Simulation summary

Formula	Symmetry	Functional	Remark	Top optical phonon [cm⁻¹]
SrPdSn2	Cmcm, no. 63	PET-OMat-S (machine-learned potential)	without LO-TO splitting	187